amorphous silicon aluminum oxynitride (Si0.67Al0.33O0.976N0.573) by r2SCAN+rVV10 (remark: a learned potential made the glass) → harmonic phonon specific heat at 500 K 0.978 J g⁻¹ K⁻¹, harmonic phonon specific heat at 600 K 1.04 J g⁻¹ K⁻¹
amorphous Si60Y40 oxide by r2SCAN+rVV10 (remark: a learned potential made the glass) → Cahill-Pohl minimum thermal conductivity at room temperature 0.99 W/(m K), high-temperature limit of the Cahill-Pohl minimum thermal conductivity 1.1 W/(m K), longitudinal sound speed c_L 5.54 km/s, transverse speed of sound 2.95 km/s